ZrTaI6 (zirconium tantalum iodide) (P-31m) / PET-OMat-S (machine-learned potential) (remark: doubtful: it includes the strain energy of another functional's geometry) / formation energy -0.79 eV per atom
Ta2Ni3 (P4/nmm) / r2SCAN / density of states N(E) averaged over approximately EF ± 0.2 eV 0.438 states/eV per atom
Fe3GaN (iron gallium nitride) (Cmcm), +1% equibiaxial strain in (001) / r2SCAN / first-shell Ga bond distance (max.) 2.850 Å / strain along the (001) plane normal -0.551 %
ordered Sn0.3Si0.7 (Cm) / r2SCAN / CBM effective mass 0.25 m_0